First-principles data

Calculations on rhombohedral TlInSSe (R3m) with PBEsol yield a formation energy of -0.5 eV/atom.

Calculations on orthorhombic EuAuCd (Pnma) with PBE+U yield a formation energy of -0.6 eV/atom.

Calculations on tetragonal HgS (I4/mmm) with PET-OMAD-S (machine-learned potential) (remark: doubtful: it includes the strain energy of another functional's geometry) yield a formation energy of -0.1 eV/atom. When HgS (phase not stated) is measured, the formation enthalpy is -57.7 kJ/mol, or -0.299 eV/atom.

With PBE+U, we obtain for triclinic Co2FeVO6 (P-1) a formation energy of -1.7 eV/atom.

With r2SCAN, we obtain for tetragonal ordered Ge0.5Sn0.5O2 (P-4m2) (remark: doubtful: it includes the strain energy of another functional's geometry) a formation energy of -1.6 eV/atom.

Calculations on cubic KLaSn2O6 (Fm-3m) with PBEsol yield a formation energy of -2.1 eV/atom.

With PBEsol, we obtain for Cd2SnSe2Te (Imm2) a formation energy of -0.4 eV/atom.

With LDA, we obtain for Ag3CuPd2Sn2 (Pm) (remark: doubtful: it includes the strain energy of another functional's geometry) a formation energy of -0.2 eV/atom.

With PBEsol, we obtain for monoclinic ordered ZnSe0.5Te0.5 (Pm) (Pm site ordering, fraction of unlike pairs = 44%) a formation energy of -0.5 eV/atom.

Calculations on rhombohedral YBiAl2O6 (R32) with PBEsol (remark: doubtful: it includes the strain energy of another functional's geometry) yield a formation energy of -2.8 eV/atom.

With PBE+U, we obtain for monoclinic NaV11O17 (Cm) a formation energy of -2.4 eV/atom.

Calculations on orthorhombic ordered Ge0.5Si0.5O2 (Pmn21) with PBEsol yield a formation energy of -2.3 eV/atom.

Calculations on tetragonal NbRuCo3Cu3 (P-4m2) with PBE (remark: doubtful: it includes the strain energy of another functional's geometry) yield a formation energy of 0.2 eV/atom.

Calculations on trigonal GaAl5P3As3 (P3m1) with PBEsol yield a formation energy of -0.5 eV/atom.

With MACE-MPA-0 (machine-learned potential), we obtain for hexagonal NbRu (P63/mmc) a formation energy of 0.2 eV/atom.

With PBE, we obtain for FePtSb (P-62m) a formation energy of 0.1 eV/atom.

Calculations on rhombohedral TaNbV3Mn (R3m) with MACE-MPA-0 (machine-learned potential) yield a formation energy of -0.2 eV/atom.

With PET-OMat-S (machine-learned potential), we obtain for rhombohedral ordered Sn0.8Ge0.2S0.2Te0.8 (R3m) a formation energy of -0.3 eV/atom.

With r2SCAN, we obtain for tetragonal Pb2HfSnO6 (P4mm) (remark: doubtful: it includes the strain energy of another functional's geometry) a formation energy of -2.3 eV/atom.

Calculations on orthorhombic NbW (Cmmm) with PBE yield a formation energy of 0.0 eV/atom.

Calculations on orthorhombic MnRuPtPd (Pmmm) with LDA (remark: not the ground state) yield a formation energy of 0.0 eV/atom.

With MACE-MPA-0 (machine-learned potential), we obtain for a two-dimensional (2D) nanosheet of HfVS2Se2 a formation energy of -1.1 eV/atom.

Calculations on tetragonal ordered In0.5Ga0.5As0.5Sb0.5 (I-4m2) with optB88-vdW (remark: doubtful: it includes the strain energy of another functional's geometry) yield a formation energy of -0.1 eV/atom.

With BLYP, we obtain for monoclinic Ta2W2Mo3 (C2/m) (remark: doubtful: it includes the strain energy of another functional's geometry) a formation energy of -0.1 eV/atom.